DFT results

N2 V1 Zr2(0 0 1) surface in C2/m, 11.0 Å thick film
functional: GGA-PBEsol
vacuum work function: 3.6 eV

LiNbO3-type LiUO3(11-20) surface, 8.1 Å thick film
functional: CHGNet 0.3.0 (machine-learned potential)
γ_surf: 0.7 J/m²

Ge1 S1 Se1 Sn1 in Pmmn
functional: r²SCAN
remark: doubtful: it includes the strain energy of another functional's geometry
heat of formation: -0.3 eV/atom

CaPd2Ga3 in P6/mmm, Zn substituting for Ga, 1 in 18
functional: HSE03
DOS near EF (about ±0.4 eV): 0.367 states/eV per atom